[r2SCAN+rVV10//rev-vdW-DF2] the reaction NH3* + O* → NH2* + OH* on Ni/Si-terminated NiSi(111) (remark: not checked against measurements): ΔrE for separately adsorbed species = 0.03 eV
[PBEsol on r2SCAN+rVV10 geometries] perovskite (SrTiO3)_4 cell with 1 Sr missing and W occupying 1 of the Ti positions, minimum-energy configuration among those sampled, fully optimized, P1 symmetry, a ≤ b ≤ c in pseudocubic notation (remark: not checked against measurements): site-averaged aa component of the Sr Born effective charge tensor = 2.47 e, mean Born charge of strontium in the b direction = 2.52 e, mean cc component of the Born effective charge tensor of Sr = 2.64 e, site-averaged aa component of the Ti Born effective charge tensor = 7.26 e, mean Born charge of titanium in the b direction = 7.16 e, mean cc component of the Born effective charge tensor of Ti = 6.68 e
[HSE06] zinc-blende GaAs (space group F-43m), interstitial C, charge +1, spin 1/2, about C2v symmetry, nucleus: As with 4 Ga at 2.36 to 2.48 Å, 3.53 Å from the atom with the most spin, mean of 2 alike (remark: the isotropic part lacks core polarization; in a test radical the isotropic part was over 25% off the all-electron value): ⁷⁵As principal hyperfine coupling constant of smallest magnitude = 27.4 MHz, intermediate-magnitude principal value of the ⁷⁵As hyperfine tensor = 27.5 MHz, largest-magnitude principal value of the ⁷⁵As hyperfine tensor = 57.5 MHz
[HSE06 (relaxed in HSE06)] interstitial Cl in amorphous In-Ga-Zn oxide (In:Ga:Zn = 1:1:4), at a site where it rests at charge -1 as a chloride ion, with Cl bonded to Zn at 2.38 Å, Zn at 2.83 Å, Fermi level at the conduction band minimum, against ½Cl2 (remark: a learned potential made the glass; not checked against measurements; one site in one model): energy of formation for charge state -1 = -1.51 eV
[PBE0-D3(BJ)] gas-phase reaction Cu(iPr-fmd) → Cu + iPr-fmd, iPr-fmd: N,N'-diisopropylformamidinato: Cu-N bond length to the leaving ligand in the reactant = 2.011 Å, overall Wiberg-Mayer bond order between the leaving ligand and the rest of the complex = 0.67, QTAIM charge of the leaving ligand in the reactant = -0.58 e, unrelaxed electronic dissociation energy = 264 kJ/mol
[RPBE-D3(0) on r2SCAN+rVV10 geometries] isolated N atom on suspended monolayer h-BN with one B monovacancy (remark: r2SCAN+rVV10 missed the one such barrier measured; only between two bound sites, not for getting free; leaving the opening costs more; changing places with one of the sheet's atoms may be far easier; partly strain, at r2SCAN+rVV10's lattice constant): energy barrier for passing through the sheet from the landing site = 0.74 eV
[ωB97M-V//ωB97X-D3(BJ)] the gas-phase abstraction Ir(MeCp)(cod) + OH → Ir(cyclo[C(CH2)CHCHCHCH])(cod) + H2O, cod: 1,5-cyclooctadiene (remark: this method missed its lab check on transition metals' reaction enthalpies): H(products) − H(reactants) at 298 K = -102.9 kJ/mol, ΔrG(100 °C, 1 bar) = -104.9 kJ/mol, ΔrG(200 °C, 1 bar) = -105.6 kJ/mol, ΔrG(300 °C, 1 bar) = -106.3 kJ/mol, ΔrG(400 °C, 1 bar) = -107.0 kJ/mol
[HSE06-D3//r2SCAN+rVV10] O3 adsorbed on Ge(100)-(2×1), with one Cl on each dimer atom, coverage 0.78 per nm², reacted: split into 3 × O (on Ge), 2 O-O bonds opened (remark: not checked against measurements; other products may be lower): adsorption energy of the reacted state relative to the gas-phase molecule (negative if exothermic) = -8.30 eV
[ωB97M-V/SMD//B3LYP-D4] second transition state in the aqueous cleavage of the Si-Cl bond of Si(OSiH3)3-Cl (a cluster model of SiO2 with leftover Cl) by water (helped by HF), 3 further explicit waters, etchant at 1 mol/L, associative path; at this point: Si-Cl breaks and H transfer: Wiberg index of the scissile Si–Cl bond to the leaving group = 0.31, IAO net charge q(Si) of the central atom = 1.85 e, intrinsic atomic orbital (IAO) charge of the departing chlorine = -0.64 e
[HSE06] an N vacancy in a stack of amorphous Al2O3 between TaN(001) electrodes, 4.4 Å inside the electrode from interface 1, at a site bonded to 6 Ta, 8.0×10¹³ per cm² (remark: one site in one model; includes a wider rearrangement of the stack; not checked against measurements): defect formation energy at the electrode Fermi level, referenced to N2 molecules = 0.30 eV
[r2SCAN on r2SCAN+rVV10 geometries] 0.25 ML O(fcc)/Ir(111)-(2×2), surface Ir atom (bonded to 9 Ir, and to C and Al of the adsorbate; 1.1 Å below the adsorbate-free surface's top heavy atom) beside reacted AlMe2Cl (split into CH3AlCl (on Ir and O) and CH3 (on O)), at a coverage of 0.98/nm² (remark: other products may be lower): Ir Bader charge (ground state) = -0.12 e, Bader charge of Ir with the core hole (hole charge included) = -0.25 e
[harmonic transition-state theory on rev-vdW-DF2] reaction Ru(dmbd)* → Ru(CH3C(CH2)C(CH2)CH2)* + H* on Ru(10-15), dmbd: 2,3-dimethylbutadiene (remark: this method missed its lab check on barriers; the barrier may be too low, as DFT didn't follow the whole path): log10 of the forward rate constant in s⁻¹ at 200 °C = 10.0, log10 of the forward rate constant in s⁻¹ at 300 °C = 10.5, log10 of the forward rate constant in s⁻¹ at 400 °C = 10.9, log10 of the backward rate constant in site⁻¹ s⁻¹ at 300 °C and unit coverages = 4.9
[optB88-vdW//r2SCAN+rVV10] OH-terminated amorphous HfO2 (6.7 OH nm⁻²), reaction O-H* + Hf(NEtMe)4 → O-Hf(NEtMe)3* + HNEtMe (Hf(NEtMe)4 = tetrakis(ethylmethylamido)hafnium) at a full inhibitor layer of (dimethylamino)trimethylsilane (bound by SiMe3(NMe2) + H* → SiC3H9* + C2H7N; 2.5 per nm²), lateral cell area: 1.19 nm² (remark: not checked against measurements; a surface atom is drawn up, over an unknown barrier; one patch of a glass that a learned potential made): energy change of reaction from isolated reactants to adsorbed products = -0.81 eV
[r2SCAN+rVV10] Pca21-phase HfO2 containing Ce on 12.5% of the cation sites, the dopants grouped on adjacent sites, variable-cell relaxation to zero stress, Hf28Ce4O64 supercell: mean Bader charge on Ce atoms = 2.42 e, mean Bader charge on Hf atoms = 2.73 e, mean Bader charge on O atoms = -1.35 e
[r2SCAN] a-InZnO (In:Zn = 1:1), O atom (bonded to 2 In and 2 Zn; 3.19 Å from the defect) at an O vacancy holding one H (charge -1; as H on metal; the missing O was bonded to 2 In and 1 Zn; nearest metals In at 1.6 Å, In at 1.8 Å, Zn at 2.3 Å, In at 3.2 Å and In at 3.3 Å) (remark: not checked against measurements; a learned potential made the glass; the structure isn't a minimum in HSE06; it may ionize in a larger cell; metals trap two of the electrons, and in HSE06 such forms are almost never as stable as charge +1; without the cell's charged background, about 0.2 eV higher per unit of positive charge; with the core hole its sign may differ): O 1s binding energy shift without final-state effects, relative to the O average in the defect-free film = 0.12 eV, initial-state O 1s core-level binding energy shift relative to the same atom in the defect-free structure = -0.12 eV
[ωB97M-V//ωB97X-D3(BJ)] RuF2⁻(g) → RuF⁻(g) + F(g) (remark: not checked against measurements): dissociation energy at 0 K = 5.93 eV
[PBE0-D3(BJ)//ωB97X-D3(BJ)] the gas-phase reaction Mo(cyclo[CH2CHCHCHCHCHCH])(CO)2 + HOSiH2OSiH2OH → MoH(cyclo[CH2CHCHCHCHCHCH])(OSiH2OSiH2OH)(CO)2, second reactant: a molecular model of a pair of neighbouring silanols; surface modeled: silica (remark: not checked against measurements; a proton relay through the neighboring OH wasn't searched, and can be far lower): activation enthalpy at 298 K relative to the separated reactants on the singlet surface = -17.8 kJ/mol
[RPBE ΔSCF on r2SCAN+rVV10 geometries] gaseous toluene, C atom (bonded to H and 2 C; the 3rd highest in binding energy of 3 such; one of 2 alike), isolated, in vacuum: C 1s BE (vs. E_vac, one-point calibration to experiment) = 289.95 eV, C 1s binding energy shift relative to C bonded to 4 H in gas-phase CH4 = -0.89 eV
[DD-RSH-CAM] MgAl2O4 spinel (space group Fd-3m), As on Mg's site (remark: the host's gap may be too wide): E(3+/+) - E_VBM = 4.75 eV, E_CBM - E(3+/+) = 4.49 eV, E(+/0) - E_VBM = 5.83 eV, E_CBM - E(+/0) = 3.40 eV, E(0/-) - E_VBM = 6.89 eV, E_CBM - E(0/-) = 2.35 eV
[PBEsol ΔSCF on HSE06 geometries] amorphous ZrO2 on an amorphous SiO2 substrate, mean line of the regular O atoms inside the amorphous ZrO2 in a stack (remark: one small model of the interface): O 1s core-level binding energy referenced to the a-ZrO2 VBM (calibrated against one experimental line) = 528.45 eV
[rev-vdW-DF2] reaction Co(EtCp)2(g) + 2 Al(CH3)2Cl(g) + 11/2 H2(g) → CoAl(s) + Al(CH3)Cl2(g) + 7 C2H4(g) + 2 CH3(g) + CH4(g) (remark: this method missed its lab check, putting depositions too far uphill): electronic energy change of the reaction, ΔE = 3.83 eV, reaction Gibbs energy at 200 °C with all gaseous species at partial pressures of 1 bar = 1.86 eV, reaction Gibbs energy at 300 °C with all gaseous species at partial pressures of 1 bar = 1.37 eV, reaction Gibbs energy at 400 °C with all gaseous species at partial pressures of 1 bar = 0.90 eV
[rev-vdW-DF2//r2SCAN+rVV10] bare Mo(110), reaction SiH3(NiPr2) → SiH2(NiPr2)* + H* (SiH3(NiPr2) = (diisopropylamino)silane) at a full inhibitor layer of butanethiol (bound by BuSH → C4H9S* + ½ H2; 5.9 per nm²), less one molecule per cell,, 1.54 nm² cell (remark: not checked against measurements; the top may be a constrained point on the way into the layer): apparent activation energy relative to the separated reactants = 0.93 eV
[HSE06 on r2SCAN geometries] amorphous InGaZnO_x (In/Ga/Zn molar ratio 1/4/1), In atom (neighbours O at 2.05, 2.08, 2.11, 2.19 and 2.27 Å; nearest metal Ga at 2.92 Å; 3.87 Å from the defect) at an O vacancy (charge +1; the missing O was bonded to 3 Ga; nearest metals Ga at 1.8 Å, Ga at 2.0 Å, Ga at 2.2 Å, Ga at 3.1 Å and Zn at 3.1 Å) (remark: not checked against measurements; a learned potential made the glass; it may ionize in a larger cell; this method's Ga and In couplings were 30 to 70% too small in two measured radicals; the isotropic part lacks core polarization; this form is never the stable one in HSE06): ¹¹⁵In Fermi contact hyperfine coupling = 182 MHz, ¹¹⁵In HFCC (smallest-magnitude principal component) = 179 MHz, ¹¹⁵In hyperfine coupling tensor principal component (intermediate in magnitude) = 180 MHz, largest-magnitude principal value of the ¹¹⁵In hyperfine tensor = 187 MHz
[ωB97M-V//r2SCAN+rVV10] amorphous Si3N4 with surface densities of 4.3 NH2 and 4.3 NH per nm², reaction N-H* + LaCp3 → N-La(C5H5)2* + CpH (LaCp3 = tris(cyclopentadienyl)lanthanum), lateral cell area: 1.16 nm² (remark: not checked against measurements; its edge-sharing tetrahedra may be unusually reactive; one patch of a glass that a learned potential made; the slab has a lower form): energy change of reaction from isolated reactants to adsorbed products = -0.98 eV, E(separated products) − E(separated reactants) = -0.34 eV, ΔE_des (gaseous product) = 0.64 eV
[transition-state theory on r2SCAN+rVV10] SiO2(101) surface (α-cristobalite) bearing 4.9 OH/nm² as single silanols, reaction O-SiMe3* + MoO2Cl2 → O-MoO2Cl* + SiMe3Cl (inhibitor's displacement; following O-H* + SiMe3(NMe2) → O-SiMe3* + HNMe2; the grafted Si is bonded to one O of the surface), 1.63 nm² slab cell (remark: not checked against measurements): log10 of the rate constant in s⁻¹ from the adsorbed state at 300 °C = -6.6, log10 of the rate constant in s⁻¹ from the adsorbed state at 400 °C = -4.0
[HSE06 on r2SCAN geometries] Si (space group Fd-3m), Cu_i at the Lomer dislocation, Burgers vector 1/2⟨110⟩, line along ⟨110⟩, glide plane (001), core structure: 5/7 ring, one defect per 15.4 Å of line (remark: the same calculation in r2SCAN missed its lab check; the crystal between the cell's cores is strongly sheared): binding energy to the dislocation (positive = attractive) at a Fermi level 0.23 eV above the VBM = 0.22 eV, binding energy to the dislocation (positive = attractive) at a Fermi level 0.93 eV above the VBM = 0.48 eV
[rev-vdW-DF2] Hf substituting for one Al atom in the top layer of Al/Ni-terminated NiAl(110) (remark: this method missed its lab check on pure metals): E_sub (Hf replacing Al, solid Hf and Al as references) = 0.32 eV, energy of the impurity at this site relative to the same kind of site 4.2 Å deep (negative means more stable here) = -0.41 eV
[rev-vdW-DF2] SiBrCH3* dissociation into CH3* + SiBr* on the silicon-terminated (210) surface of TiSi (b < c < a setting) (remark: not checked against measurements): ΔrE for separately adsorbed species = 0.64 eV
[r2SCAN+rVV10//rev-vdW-DF2] reaction Rh(EtCp)(cod)(g) + 39/2 H2(g) → Rh(s) + 15 CH4(g), cod: 1,5-cyclooctadiene (remark: this method missed its lab check, putting depositions too far uphill): electronic energy change of the reaction, ΔE = -16.86 eV, reaction Gibbs energy at 200 °C with all gaseous species at partial pressures of 1 bar = -12.12 eV, reaction Gibbs energy at 300 °C with all gaseous species at partial pressures of 1 bar = -11.71 eV, reaction Gibbs energy at 400 °C with all gaseous species at partial pressures of 1 bar = -11.22 eV
[HSE06 on r2SCAN geometries] amorphous InGaZnO_x (In/Ga/Zn molar ratio 2/2/1), O atom (bonded to 1 In, 1 Ga and 1 Zn at 1.81 to 2.20 Å), non-defective cell, melt-quench realization 3 (remark: such values missed their lab check; a learned potential made the glass): ¹⁷O QCC (C_Q) = 5.68 MHz
[LAK on r2SCAN geometries] InGaZnO4 in the amorphous phase, O atom (bonded to 2 In and 2 Ga at 1.97 to 2.22 Å), non-defective cell, melt-quench realization 8 (remark: such values missed their lab check; a learned potential made the glass): ¹⁷O QCC (C_Q) = 1.91 MHz
[rev-vdW-DF2//r2SCAN+rVV10] Au(111) with its terrace covered by 0.9 Cl per nm², etch step *AuCl2 + *Cl → AuCl3(g) (the Au is an adatom, and takes Cl from the terrace), lateral cell area of 1.16 nm² (remark: not checked against measurements): E_rxn to the isolated products = 3.40 eV, reaction energy, final state the adsorbed product in its most stable form found = 0.47 eV, desorption energy of the gaseous product from its lowest adsorbed form found = 2.94 eV